DFT results

crystal  symmetry  case  method  electron affinity (EA) [eV]  observed
orthorhombic BaY2ZnO5  Pnma  (001) surface plane, BaO termination above Y, from the bulk band edges  hybrid DFT (HSE06)  -0.2  -
triclinic SiO2  P-1  (001) surface plane, O termination above Si, from the bulk band edges  hybrid DFT (HSE06)  3.9  SiO2 (phase not stated): electron affinity 0.9 eV
monoclinic YMoN3  C2/c  (001) surface plane, N termination above 2 N, from the bulk band edges  DFT (r2SCAN)  3.8  -
orthorhombic V2SiO5  Fddd  (001) surface plane, a half-occupied layer of V termination above 2 O, from the bulk band edges  hybrid DFT (HSE06)  3.2  -
cubic MgCd3Te4  P-43m  (110) surface plane, Cd2Te2 termination above MgCdTe2, from the bulk band edges  hybrid DFT (HSE06)  4.0  -
rhombohedral YbAgO2  R-3m  (0001) surface plane, a half-occupied layer of Ag termination above O, from the bulk band edges  DFT (r2SCAN)  3.4  -
PbCrO(BO3)  Pnma  (100) surface, ending in O (out of 3 O) over B, 2 O (out of 3 O) and O, from the bulk band edges  r2SCAN+U  3.7  -
cotunnite (PbCl2)  Pnma  (101) surface, ending in Cl over Pb, from the bulk band edges  hybrid DFT (HSE06)  2.9  -
tetragonal CuInSiTe4  I-4  (110) surface plane, CuInTe2 termination above Te, from the bulk band edges  r2SCAN+rVV10  4.3  -
tetragonal AgCd2AlSe4  I-42m  (001) surface plane, a half-occupied layer of Cd termination above 2 Se, from the bulk band edges  hybrid DFT (HSE06)  4.2  -
Mg4(CN2)N2  Pnma  (102) surface, ending in N (out of MgCN5) over C (out of MgC), Mg (out of MgC), Mg, MgN, MgCN4 (out of MgCN5) and 2 N, from the bulk band edges  DFT (r2SCAN)  1.9  -
tetragonal Ba2GeSb4S10  P42/mbc  (101) surface plane, S termination above a half-occupied layer of Ba, a half-occupied layer of S, a half-occupied layer of Ba, SbS, Sb and SbS, from the bulk band edges  hybrid DFT (HSE06)  3.2  -
orthorhombic CrF5  Pbcm  (010) surface plane, 2 F termination above F and Cr, from the bulk band edges  hybrid DFT (HSE06)  7.9  -
monoclinic In2ZrF6  C2/m  (001) surface plane, In termination above 2 F, from the bulk band edges  r2SCAN+rVV10  2.7  -
hexagonal KZnAs  P63/mmc  (11-20) surface plane, a half-occupied layer of KZnAs termination above KZnAs, from the bulk band edges  r2SCAN+rVV10  2.9  -
tetragonal Sr4ZrTi3O12  P4/mmm  (100) surface plane, Sr4O4 termination above ZrTi3O8, from the bulk band edges  DFT (r2SCAN)  1.8  -